Calculated properties

Calculations on MnLiGeO4 (#74) with r²SCAN+U shifted to the HSE06 gap yield a na(589 nm) of 2.00, a refractive index at 589 nm for light polarized along b of 2.08 and a refractive index along the c axis at 589 nm of 1.91.